Computed values

When a two-dimensional structure of monoclinic WO$_2$Cl$_2$ in Cc (1 layer) is calculated with r2SCAN, the conduction band minimum below the vacuum level is 5.85 eV.

When a sheet of CaTlI3 in P21/m (4 layers) is calculated with vdW-DF-cx, the conduction band minimum below the vacuum level is 2.58 eV.

When the (100) surface of NaBeP in P4/nmm (11.2 Å film) is calculated with r2SCAN+D4, the conduction band minimum below the vacuum level is 1.98 eV.

When the orthorhombic KP(100) surface in P2$_1$2$_1$2$_1$ (15.0 Å film) is calculated with HISS, the conduction band minimum below the vacuum level is 2.51 eV.

We ran LDA on the tetragonal Rb$_2$TiCl$_4$Br$_2$(100) surface in I4/mmm (7.1 Å film) and found that its conduction band minimum below the vacuum level is 4.86 eV.

We ran r2SCAN on the (100) surface of Na4InBr5 in I4/m (14.4 Å film) and found that its conduction band minimum below the vacuum level is 1.77 eV.

When a sheet of ReSTe in P-1 (3 layers) is calculated with revTPSS, the conduction band minimum below the vacuum level is 4.07 eV.

We ran HISS on a sheet of InGa3Se3S (remark: doubtful) and found that its conduction band minimum below the vacuum level is 3.61 eV.

When the (001) surface of PdTeI in P42/mmc (11.2 Å film) is calculated with HSE06, the conduction band minimum below the vacuum level is 5.47 eV.

When a (11-20)-cut slab of HgZn$_2$S$_3$ (about 8 Å thick (on the ordered crystal's own axes)) is calculated with TASK, the conduction band minimum below the vacuum level is 3.50 eV.

When the trigonal Ca$_2$MgS$_3$(10-10) surface in P-3m1 (10.1 Å film) is calculated with HSE06, the conduction band minimum below the vacuum level is 2.98 eV.

When the (100) surface of K2PtH4 in P42/mnm (11.1 Å film) is calculated with PBEsol, the conduction band minimum below the vacuum level is 1.74 eV.

We ran PBEsol on the monoclinic ordered K$_{0.5}$Na$_{0.5}$RuO$_3$(001) surface in C2/c (13.7 Å film) (remark: not the ground state; doubtful: the cells may be in different spin or electronic states, so their differences needn't come from the stated change) and found that its conduction band minimum below the vacuum level is 4.17 eV.

When the orthorhombic ordered Cd$_{0.5}$Zn$_{0.5}$Te(010) surface in Pmc2$_1$ (7.7 Å film) is calculated with HSE06, the conduction band minimum below the vacuum level is 3.29 eV.

When the (110) surface of Pb3Se2Te in P2/m (3.8 Å film) is calculated with HSE06, the conduction band minimum below the vacuum level is 3.73 eV.

We ran HISS on the trigonal Ca$_2$SF$_2$(10-11) surface in P-3m1 (9.0 Å film) and found that its conduction band minimum below the vacuum level is 1.00 eV.

When the (100) surface of CdHg4SSe4 in I-4m2 (8.6 Å film) is calculated with vdW-DF2, the conduction band minimum below the vacuum level is 5.16 eV.

We ran r2SCAN+D3(BJ) on a two-dimensional structure of orthorhombic ScSCl in Pmmn (3 layers) and found that its conduction band minimum below the vacuum level is 4.66 eV.

When the (010) surface of MgCd4Se5 in Cm (4.3 Å film) is calculated with HSE06, the conduction band minimum below the vacuum level is 3.46 eV.

We ran HSE12s on the antifluorite Mg$_2$C(111) surface (9.4 Å film) and found that its conduction band minimum below the vacuum level is 2.01 eV.

When the (11-20) surface of NaTbS2 in R-3m (7.9 Å film) is calculated with HSE06, the conduction band minimum below the vacuum level is 2.17 eV.

We ran BEEF-vdW on the $\mathrm{Cl_{Br}}$ defect (next to 3 Mn) in a sheet of PbMn$_2$Br$_6$ (1 in 18) and found that its conduction band minimum below the vacuum level is 4.58 eV.

When the orthorhombic MgPb$_2$SSe$_2$(100) surface in Imm2 (10.2 Å film) is calculated with PBEsol, the conduction band minimum below the vacuum level is 4.04 eV.

When the tetragonal AgAlSe$_2$(101) surface in P4$_2$/m (12.9 Å film) is calculated with PBEsol, the conduction band minimum below the vacuum level is 3.63 eV.